DFT (r2SCAN) gives an O atom (bonded to 1 Ga and 2 Zn; to 1 Ga and 3 Zn without the defect; 2.78 Å from the defect) at interstitial H (charge -1; as a hydroxyl; nearest metals Zn at 2.3 Å, Zn at 2.3 Å, Zn at 2.6 Å, Zn at 2.7 Å and In at 2.8 Å) in a-In–Ga–Zn–O with cation ratio In:Ga:Zn = 1:3:6 (remark: not checked against measurements; a learned potential made the glass; metals trap two of the electrons, and in HSE06 such forms are almost never as stable as charge +1; without the cell's charged background, about 0.2 eV higher per unit of positive charge; with the core hole its sign may differ) an O 1s binding energy shift without final-state effects, relative to the O average in the defect-free film of -0.06 eV and an initial-state contribution to the O 1s binding energy shift, referenced to the same atom with no defect present of -0.06 eV.
DFT (r2SCAN) predicts that an O atom (bonded to 1 Ga and 3 Zn; to 2 Ga and 1 Zn without the defect; 3.41 Å from the defect) at interstitial H (charge +1; as a hydroxyl; nearest metals Ga at 2.3 Å, Zn at 2.4 Å, Zn at 2.4 Å, Ga at 2.7 Å and Zn at 2.7 Å) in a-In–Ga–Zn–O with cation ratio In:Ga:Zn = 1:3:2 (remark: not checked against measurements; a learned potential made the glass; without the cell's charged background, about 0.2 eV higher per unit of positive charge; with the core hole its sign may differ) has an O 1s binding energy shift without final-state effects, relative to the O average in the defect-free film of -0.14 eV and an initial-state contribution to the O 1s binding energy shift, referenced to the same atom with no defect present of -0.14 eV.
DFT (r2SCAN) gives an O atom (bonded to 3 In and 1 Ga; 3.77 Å from the defect) at an O vacancy (charge 0; the missing O was bonded to 3 In and 1 Ga; nearest metals In at 2.0 Å, In at 2.1 Å, In at 2.1 Å, Ga at 2.3 Å and Ga at 4.0 Å) in amorphous In-Ga oxide (In:Ga = 2:1) (remark: not checked against measurements; a learned potential made the glass; it may ionize in a larger cell; with the core hole its sign may differ) an O 1s binding energy shift without final-state effects, relative to the O average in the defect-free film of -0.12 eV and an initial-state contribution to the O 1s binding energy shift, referenced to the same atom with no defect present of -0.11 eV.
DFT (r2SCAN) predicts that an O atom (bonded to 1 In, 1 Ga and 1 Zn; 3.28 Å from the defect) at an O vacancy holding two H (charge +2; as one H on metal and a hydroxyl; the missing O was bonded to 1 In, 1 Ga and 1 Zn; nearest metals Zn at 1.9 Å, Ga at 1.9 Å, In at 2.3 Å, Ga at 3.3 Å and In at 3.7 Å) in a-In–Ga–Zn–O with cation ratio In:Ga:Zn = 3:2:1 (remark: not checked against measurements; a learned potential made the glass; without the cell's charged background, about 0.2 eV higher per unit of positive charge; with the core hole its sign may differ) has an O 1s binding energy shift without final-state effects, relative to the O average in the defect-free film of 0.65 eV and an initial-state contribution to the O 1s binding energy shift, referenced to the same atom with no defect present of 0.26 eV.
DFT (r2SCAN) predicts that an O atom (bonded to 3 In and 1 Zn; 2.92 Å from the defect) at an O vacancy holding two H (charge 0; as two H on metals; the missing O was bonded to 2 In and 2 Zn; nearest metals Zn at 2.0 Å, In at 2.1 Å, Zn at 2.5 Å, In at 2.7 Å and In at 3.4 Å) in amorphous ternary oxide containing indium and zinc in a mole ratio of 1 to 1 (remark: not checked against measurements; a learned potential made the glass; the structure isn't a minimum in HSE06; with the core hole its sign may differ) has an O 1s binding energy shift without final-state effects, relative to the O average in the defect-free film of 0.07 eV and an initial-state contribution to the O 1s binding energy shift, referenced to the same atom with no defect present of -0.17 eV.
DFT (r2SCAN) gives an O atom (bonded to 2 In and 2 Zn; 3.12 Å from the defect) at interstitial H (charge -1; as a hydroxyl; nearest metals Zn at 2.4 Å, Zn at 2.5 Å, In at 2.7 Å, In at 2.9 Å and In at 3.0 Å) in a-In–Ga–Zn–O with cation ratio In:Ga:Zn = 2:1:2 (remark: not checked against measurements; a learned potential made the glass; it may ionize in a larger cell; metals trap two of the electrons, and in HSE06 such forms are almost never as stable as charge +1; includes a lasting rearrangement of the glass; without the cell's charged background, about 0.2 eV higher per unit of positive charge; with the core hole its sign may differ) an O 1s binding energy shift without final-state effects, relative to the O average in the defect-free film of -0.19 eV and an initial-state contribution to the O 1s binding energy shift, referenced to the same atom with no defect present of 0.19 eV.
DFT (r2SCAN) gives an O atom (bonded to 1 In and 2 Ga; 3.01 Å from the defect) at interstitial H (charge +1; as a hydroxyl; nearest metals Ga at 2.4 Å, Ga at 2.5 Å, In at 2.6 Å, Ga at 2.9 Å and In at 3.3 Å) in amorphous In-Ga oxide (In:Ga = 1:2) (remark: not checked against measurements; a learned potential made the glass; includes a lasting rearrangement of the glass; without the cell's charged background, about 0.2 eV higher per unit of positive charge; with the core hole its sign may differ) an O 1s binding energy shift without final-state effects, relative to the O average in the defect-free film of 0.23 eV and an initial-state contribution to the O 1s binding energy shift, referenced to the same atom with no defect present of -0.11 eV.
DFT (r2SCAN) predicts that an O atom (bonded to 1 In, 1 Ga and 1 Zn; 3.98 Å from the defect) at two interstitial H from a split H2 (charge 0; as one H on metal and a hydroxyl; the metals nearest to either H are Zn at 1.7 Å, Zn at 1.8 Å, Zn at 2.2 Å, In at 2.6 Å and In at 2.8 Å) in a-In–Ga–Zn–O with cation ratio In:Ga:Zn = 2:1:3 (remark: not checked against measurements; a learned potential made the glass; with the core hole its sign may differ) has an O 1s binding energy shift without final-state effects, relative to the O average in the defect-free film of -0.53 eV and an initial-state contribution to the O 1s binding energy shift, referenced to the same atom with no defect present of -0.30 eV.